When polar orthorhombic (Pca21) HfO2 with Ce on 12.5% of the cation sites ((001) film at +2% biaxial strain, one quasi-random Hf28Ce4O64 cell, uniform polarization reversal through the tetragonal structure) is calculated with r2SCAN+rVV10 (remark: the tetragonal structure is distorted), the V‡ per cation site is 35.28 Å³ and the computed energy gap (at the transition state) is 2.4 eV.
We ran RPBE//r2SCAN+rVV10 on the etch reaction GaF3(s) + 2 Hacnac(g) → GaF(acnac)2(g) + 2 HF(g) (acnac = 4-iminopent-2-en-2-olate) of bulk GaF3 (R-3c) (remark: only r2SCAN+rVV10 has a lab check's verdict) and found that its energy of the overall reaction per atom removed is 0.63 eV.
When a recoil event initiated on the nitrogen sublattice of disilicon dinitride oxide (Si2N2O) (sinoite lattice with c < b < a, 3-fold Si-coordinated site, cell size 200 atoms, temperature 0 K, [0.24 -0.08 -1] knock-on, 35° off the vector to a bonded neighbour, Si atom 1.4 Å ahead with a lateral offset of 1.0 Å) is calculated with r2SCAN molecular dynamics, the maximum PKA displacement at a recoil energy of 11.9 eV is 1.33 Å, the maximum PKA displacement at a recoil energy of 14.3 eV is 1.54 Å, the maximum PKA displacement at a recoil energy of 17.2 eV is 1.84 Å, the maximum PKA displacement at a recoil energy of 18.8 eV is 2.58 Å, the maximum PKA displacement at a recoil energy of 20.6 eV is 3.01 Å and the maximum PKA displacement at a recoil energy of 22.6 eV is 3.23 Å.
We ran PBE0-D3(BJ) on r2SCAN+rVV10 geometries on the reaction Si-N + HCl → Si-Cl + H-N of one molecule with one Si-N bond in hydrogenated a-SiCN containing 21 atom % H (Si46N32C26H28 supercell) (single site selected for a low product, r(Si–N) = 1.79 Å, 1 H + 3 N on the attacked Si, 3 Si on the leaving N, angles to the bond 89°/120°) (remark: the glass is a bond-switching model; this glass's gap and easiest reactions may be those of defects) and found that its computed E_LUMO − E_HOMO at Γ for the starting cell without the molecule is 3.19 eV, its computed supercell band gap at Γ with the unreacted molecule nearby is 3.22 eV and its computed Γ–Γ gap of the periodic cell in the product configuration is 3.28 eV.
We ran LDA on r2SCAN+rVV10 geometries on a Wulff-shaped particle of zinc blende (F-43m) GaN (with water at a chemical potential of -1.0 eV from a free molecule's energy at 0 K, from bulk and surface energies alone) (remark: the same calculation in r2SCAN+rVV10 missed its lab check) and found that its equivalent sphere diameter below which it is more stable than the wurtzite (P63mc) phase (at that phase's density) is 7.6 nm.
When the reaction 1/2 I2(g) → I(surface) on Rh(100) surface carrying 10.5 adsorbed iodine atoms per nm², with no termination before adsorption (in-plane supercell area: 1.15 nm2) is calculated with rev-vdW-DF2//r2SCAN+rVV10 (remark: r2SCAN+rVV10 missed its lab check; a rebuilt layer, which a real surface needn't reach; r2SCAN+rVV10's magnetism here may be an artefact), the integral reaction energy at this coverage, averaged from zero coverage is -1.57 eV and the average reaction energy from 7.0 per nm² to this coverage is -0.54 eV.
When an O atom (bonded to 3 Ga; 3.53 Å from the defect) at interstitial H (charge -1; as H on metal; nearest metals Ga at 1.7 Å, Ga at 1.9 Å, Ga at 2.8 Å, Ga at 3.2 Å and Ga at 3.3 Å) in a-Ga2O3 is calculated with r2SCAN meta-GGA (remark: not checked against measurements; a learned potential made the glass; usually not the lowest form at this charge; without the cell's charged background, about 0.2 eV higher per unit of positive charge; with the core hole its sign may differ), the initial-state O 1s core-level binding energy shift relative to the O average in the defect-free film is 0.38 eV and the initial-state O 1s core-level shift (CLS) from the same atom's binding energy in the pristine structure is -0.06 eV.
When a Ti atom (in C8H25N4Ti; bonded to 4 N, and to O of the surface) of reacted Ti(NMe2)4 (turned into C8H25N4Ti (with H from the slab, on O)) on β-Si3N4 (0001) with surface densities of 6.0 nm⁻² for OH and 6.0 nm⁻² for NH (adsorbed at a surface density of 0.67 × 10¹⁴ per cm²) is calculated with r2SCAN ΔSCF on r2SCAN+rVV10 geometries (remark: its lab check passed, but had no case like this; the surface is metastable, as it has a lower form; its calibration, in a metal, may not carry over; other products may be lower; less sure for a transition metal in a compound), the Ti 2p3/2 core ionization energy (relative to the vacuum level of the surface with no adsorbate, calibrated using one experimental peak) is 461.23 eV.